First-principles data

Crystal, System, Functional, Remark, Result
SiO2 film on (11-20)-oriented 4H-SiC, C atom (bonded to 3 Si at 1.78 to 1.81 Å; 2.0 Å from the defect's centre; 5.4 Å into the 4H-SiC from the interface) at a Si vacancy (charge -2; spin moment 2 μB; 3.8 Å into the 4H-SiC from the interface) in a stack, r2SCAN ΔSCF on HSE06 geometries, atoms' shifts narrowly missed their lab check; one small model of the interface; the mean of any spin-split line, "ΔBE (C 1s, same atom, with defect minus without) -2.53 eV"
α-cristobalite SiO2(101) slab with single (Q3) silanols at a coverage of 4.9 nm⁻², "C atom (in C2H7GaN; bonded to 3 H and C) of the adsorbed product of the step O-GaEt2* + NH3 → O-GaEt(NH2)* + C2H6 (earlier: GaEt3 binds at O-H and loses Et as C2H6), coverage 0.61 per nm²", r2SCAN ΔSCF on r2SCAN+rVV10 geometries, not checked against measurements; the product may have lower forms, C 1s core-level shift (CLS) referenced to the C atom with 3 H and one C as neighbors in an isolated GaEt3 molecule 0.00 eV; initial-state part of the C 1s shift (relative to C bonded to 3 H and C in gaseous GaEt3) 0.60 eV; final-state effect on the C 1s BE shift relative to C bonded to 3 H and C in gaseous GaEt3 -0.60 eV
bare (0001) surface of α-Al2O3, "C atom (bonded to 3 H and C; one of 2 alike) of intact adsorbed HNEt2, coverage 0.73 per nm²", r2SCAN ΔSCF on r2SCAN+rVV10 geometries, not checked against measurements, core-level C 1s binding-energy shift (relative to C bonded to 3 H and C in gaseous HNEt2) -0.32 eV; initial-state part of the C 1s shift (relative to C bonded to 3 H and C in gaseous HNEt2) 0.59 eV; final-state (screening) part of the C 1s shift (relative to C bonded to 3 H and C in gaseous HNEt2) -0.91 eV
bare Mo(110), "C atom (bonded to H, 2 C and Zr; one of 5 alike) of intact adsorbed ZrCp(NMe2)3, coverage 0.89 per nm²", RPBE ΔSCF on r2SCAN+rVV10 geometries, "not checked against measurements; the hole is probably overscreened in this small cell; a charge-transfer final state, so the main line may lie higher", "core-level C 1s binding-energy shift (relative to C bonded to H, 2 C and Zr in gaseous ZrCp(NMe2)3, after adding the adsorbate-free surface's work function) -0.18 eV"
clean Ge(100)-p(2×2) with buckled dimers, "C atom (bonded to 2 H and 2 C) of intact adsorbed EtCOOH, coverage 0.78 per nm²", r2SCAN ΔSCF on r2SCAN+rVV10 geometries, "not checked against measurements; less sure, as electrons probably drifted into a level that the hole pulls down", core-level C 1s binding-energy shift (relative to C bonded to 2 H and 2 C in gaseous EtCOOH) -0.51 eV; final-state (screening) part of the C 1s shift (relative to C bonded to 2 H and 2 C in gaseous EtCOOH) -1.58 eV
"amorphous Si3N4 with NH2 and NH surface densities of 4.3 and 4.3 nm⁻², respectively", "C atom (in C11H20O2; bonded to 2 C and O) of reacted 2,2,6,6-tetramethyl-3,5-heptanedione (enol) (inserted into a surface Si-N bond), coverage 0.43 per nm²", HSE06 ΔSCF on r2SCAN+rVV10 geometries, "not checked against measurements; one small patch, and a learned potential made the glass; the surface is metastable, as it has a lower form; other products may be lower", "core-level C 1s binding-energy shift (relative to C bonded to O and 2 C in gaseous Hthd, 1.32, 1.37 and 1.51 Å from its heavy neighbours) -2.12 eV"
gaseous acetonitrile (MeCN), "C atom (bonded to N and C), isolated molecule", all-electron r2SCAN ΔSCF on r2SCAN+rVV10 geometries, -, E_B(C 1s) − E_B(C 1s of C bonded to 4 H in gas-phase CH4) 1.92 eV
clean monoclinic HfO2(-111) slab, "C atom (bonded to N and 3 C; one of 2 alike) of intact adsorbed SiH2(NHtBu)2, coverage 0.76 per nm²", r2SCAN ΔSCF on r2SCAN+rVV10 geometries, "not checked against measurements; at best metastable, as a reacted form is lower", core-level C 1s binding-energy shift (relative to C bonded to N and 3 C in gaseous SiH2(NHtBu)2) -0.21 eV; initial-state part of the C 1s shift (relative to C bonded to N and 3 C in gaseous SiH2(NHtBu)2) 0.84 eV; final-state (screening) part of the C 1s shift (relative to C bonded to N and 3 C in gaseous SiH2(NHtBu)2) -1.05 eV
pristine GaN(10-10), "C atom (bonded to H and 2 C; C-C 1.38 to 1.43 Å) of intact adsorbed Pt(MeCp)Me3, coverage 1.01 per nm²", HSE06 ΔSCF on r2SCAN+rVV10 geometries, "not checked against measurements; partly dissociated, with a bond stretched by over 18%; at best metastable, as a reacted form is lower", "core-level C 1s binding-energy shift (relative to C bonded to H, 2 C and Pt in gaseous Pt(MeCp)Me3, 1.41, 1.43 and 2.33 Å from its heavy neighbours) -1.07 eV"
adsorbate-free Re (0001) facet, "C atom (in C2H6N; bonded to 3 H and N; one of 2 alike) of the adsorbed product of the step SiMe3(NMe2) → SiMe3* + NMe2*, coverage 0.95 per nm²", PBEsol ΔSCF on r2SCAN+rVV10 geometries, not checked against measurements; the product may have lower forms, "core-level C 1s binding-energy shift (relative to C bonded to 3 H and N in gaseous SiMe3(NMe2), after adding the adsorbate-free surface's work function) -0.84 eV"
adsorbate-free Rh (111) facet, "C atom (bonded to 3 H and N; one of 9 alike) of intact adsorbed Ta(NMe2)5, coverage 1.01 per nm²", r2SCAN ΔSCF on r2SCAN+rVV10 geometries, "not checked against measurements; at best metastable, as a reacted form is lower; the hole is probably overscreened in this small cell; a charge-transfer final state, so the main line may lie higher", C 1s XPS chemical shift vs. C bonded to 3 H and N in gas-phase Ta[N(CH3)2]5 (adsorbate-free surface work function added) 0.15 eV
adsorbate-free Ru (0001) facet, "C atom (bonded to 3 H and Hf, and to 2 Ru of the surface) of intact adsorbed HfCp2Me2, coverage 0.99 per nm²", r2SCAN ΔSCF on r2SCAN+rVV10 geometries, "not checked against measurements; partly dissociated, with a bond stretched by over 18%", "core-level C 1s binding-energy shift (relative to C bonded to 3 H and Hf in gaseous HfCp2Me2, after adding the adsorbate-free surface's work function) 1.33 eV; initial-state part of the C 1s shift (relative to C bonded to 3 H and Hf in gaseous HfCp2Me2, after adding the adsorbate-free surface's work function) 4.07 eV; final-state (screening) part of the C 1s shift (relative to C bonded to 3 H and Hf in gaseous HfCp2Me2, after adding the adsorbate-free surface's work function) -2.74 eV"
4H-silicon carbide, "Si antisite on the C site neighboring a substitutional B impurity at the C site, 4H polytype, charge -1, on the C site with 4 Si at 1.89 Å, atom: C with 4 Si at 1.85 to 1.89 Å, 3.1 Å from the defect", HSE06 ΔSCF on r2SCAN geometries, such values missed their lab check, ΔE_B(C 1s) relative to the same site in the perfect lattice -0.56 eV; C 1s core-level shift with respect to the site-averaged pristine bulk value -0.54 eV
hydroxylated monoclinic ZrO2(-111) surface (4.5 bridging OH/nm²), "C atom (in C5H5Zr; bonded to H, 2 C and Zr; one of 5 alike) of the adsorbed product of the step O-H* + (O)2Zr(C5H5)(NMe2)* → (O)3Zr(C5H5)* + HNMe2 (earlier: ZrCp(NMe2)3 binds at O-H and loses NMe2 as HNMe2, then the grafted group loses NMe2 as HNMe2 to another O-H), coverage 0.75 per nm²", HSE06 ΔSCF on r2SCAN+rVV10 geometries, not checked against measurements; the product may have lower forms, "C 1s binding energy shift with respect to C bonded to H, 2 C and Zr in the free CpZr(NMe2)3 molecule -0.26 eV"
0.25 ML O(fcc)/Ir(111)-(2×2), "C atom (in C4H12NSi; bonded to 3 H and Si; one of 2 alike) of reacted SiMe3(NMe2) (split into C4H12NSi (on Ir and O) and CH3 (on O)), coverage 0.98 per nm²", RPBE ΔSCF on r2SCAN+rVV10 geometries, not checked against measurements; other products may be lower; the hole is probably overscreened in this small cell, "core-level C 1s binding-energy shift (relative to C bonded to 3 H and Si in gaseous SiMe3(NMe2), after adding the adsorbate-free surface's work function) 0.08 eV"
bare (001) surface of C54-TiSi2, "C atom (bonded to O and Co; one of 2 alike) of intact adsorbed dicobalt hexacarbonyl tert-butylacetylene, coverage 0.64 per nm²", PBEsol ΔSCF on r2SCAN+rVV10 geometries, "not checked against measurements; the thin slab distorts; the surface is metastable, as it has a lower form; partly dissociated, with a bond stretched by over 18%", "core-level C 1s binding-energy shift (relative to C bonded to O and Co in gaseous CCTBA, a mean over 6 such atoms, after adding the adsorbate-free surface's work function) -3.23 eV"